With r2SCAN with the RPA's correction, we obtain for a neutral Zn vacancy (V$_\text{Zn}$) in ZnIn$_{2}$SnP$_{4}$ (space group I-42m) a V_Zn formation energy (RPA-corrected) of 3.52 eV.